Pd₃Ag₂ intermetallic (P4/mmm) was studied in MVS, where its density of states within about 0.2 eV of the Fermi level equals 0.770 states/eV per atom.
Within r2SCAN meta-GGA, the ruthenium germanide Ru₃Ge₄ (C2/m) (using the Ni₃Ge₄ cell parameters) is found to have a computed band gap of 0.00 eV.
Within DFT (PBEsol), Ti₄Pt₅Al intermetallic (P4/mmm) is found to have a formation energy of -0.96 eV per atom.
Al₂In₃Sb₃P₂ (C2/m) was studied in MGGAC (remark: doubtful), where its density of states within about 0.2 eV of the Fermi level equals 0.272 states/eV per atom.
the niobium molybdenum carbide Nb₃MoC₄ (I4/mmm) was studied in DFT-LDA, where its density of states within about 0.2 eV of the Fermi level equals 0.418 states/eV per atom.
NbCo₆Cu₅ intermetallic (Cmmm) was studied in HSE06 hybrid DFT (remark: doubtful: it relaxed to a cell whose proportions differ from the given one's by over 8%), where its computed band gap equals 0.00 eV.
Within optB88-vdW, Ta₄Te₅S₃ (Cm) is found to have a density of states within about 0.4 eV of the Fermi level of 0.644 states/eV per atom.
Within HSE06 hybrid DFT, the lanthanum silver sulfide La₅AgS₈ (I4̄) (biaxially strained by +1.6% in the (100) plane) is found to have an electron effective mass of 0.73 electron masses.
LaCoGeN (P4/nmm) was studied in r2SCAN meta-GGA, where its density of states within about 0.2 eV of the Fermi level equals 0.454 states/eV per atom.
Within DFT-LDA, rhombohedral TaBiBa₂O₆ (+3.6% shear deformation between [11̄00] and [0001]) is found to have an electron effective mass of 0.47 electron masses.
MgRb₂IBr₃ (Immm) was studied in PET-MAD-S 1.6+D3(BJ) (machine-learned potential), where its volume equals 36.7 Å³ per atom.
Ta2Sn3S3Se7 (P3m1) was studied in HSE06 hybrid DFT (remark: doubtful: it includes the strain energy of another functional's geometry), where its formation energy equals -0.56 eV per atom.
Within r2SCAN meta-GGA, Si₃GeC₆ (Cm) (uniaxially strained by +1.2% along [100]) is found to have a computed band gap of 0.66 eV.
Within HSE12s, the nickel copper nitride Ni₇CuN₂ (P4/mmm) (using the Mn₇CuN₂ cell parameters) is found to have a magnetic moment of 0.49 μB per atom.
Within DFT-LDA, Sr₄HgPb₂ intermetallic (R3̄m) is found to have a formation energy of -0.69 eV per atom.
Nb₂V₂Pt intermetallic (Pm) (Pm chemical order, 55% hetero-pairs) was studied in AM05, where its computed band gap equals 0.00 eV.
Within DFT (PBEsol), the tantalum niobium oxide TaNbO₄ (Pmn2₁) (P = 20 GPa) is found to have a computed band gap of 0.00 eV.
the yttrium silver oxide YAgO₂ (P6₃/mmc) was studied in DFT (PBEsol), where its volume equals 16.1 Å³ per atom.
B1 YSe was studied in PET-OMat-S (machine-learned potential), where its bulk modulus equals 75 GPa. Measurements on YSe (Fm-3m) find a bulk modulus of 82 GPa.
Zn₂Si₂As₃Sb (C2) was studied in SevenNet-0 (machine-learned potential), where its formation energy equals -0.13 eV per atom.
Within DFT-LDA, B4N2PSb (Cm) is found to have a computed band gap of 0.00 eV.
BaBi2Al2O7 (R32) was studied in r2SCAN meta-GGA, where its formation energy equals -2.47 eV per atom.
C₁₈H₄Cl₄As₄S₄ (P1̄) (uniaxially strained by -1.5% along [001]) was studied in r²SCAN+D3(BJ), where its longest distance from C to its first shell of neighbours equals 1.398 Å and its mean transverse strain equals 0.598 %.
Within DFT (PBEsol), the rubidium chromium sulfide RbCr₅S₈ (C2/m) (biaxially strained by +0.5% in the (001) plane) is found to have a magnetic moment of 1.07 μB per atom.
Within EAM (force field), TiTaNiAl₅ intermetallic (P2) (remark: doubtful: it relaxed to a cell whose proportions differ from the given one's by over 8%) is found to have a volume of 16.1 Å³ per atom.
MgScInAl intermetallic (Pmmm) was studied in HSE06 hybrid DFT, where its density of states within about 0.2 eV of the Fermi level equals 0.245 states/eV per atom and its mean Fermi velocity equals 9.265 10⁵ m/s.
Within PET-OMAD-S (machine-learned potential), VMo2NbS8 (P2/m) is found to have a lowest optical phonon at the zone centre (negative if imaginary) of 115.1 cm⁻¹.
Within DFT (PBEsol), a 2D form of SnCdSeTe (remark: doubtful) is found to have an ionization energy of 4.73 eV.
SrCu2O2 (I41/amd) (-2% biaxial strain in the (100) plane) was studied in DFT (PBEsol), where its hole mass (harmonic mean over directions) equals 0.648 m_e, its energy relative to the unstrained cell equals 7.212 meV/atom and its mean in-plane stress, positive in tension equals -4.010 GPa.
Within r2SCAN meta-GGA, TaCo₂In intermetallic (P4/mmm) is found to have a magnetic moment of 0.53 μB per atom.
MgLi₈ intermetallic (I4/mmm) was studied in r2SCAN meta-GGA, where its density of states within about 0.2 eV of the Fermi level equals 0.426 states/eV per atom.
Within r2SCAN meta-GGA, the uranium ruthenium antimonide URuSb₂ (P4/nmm) (remark: doubtful) is found to have a formation energy of -0.50 eV per atom.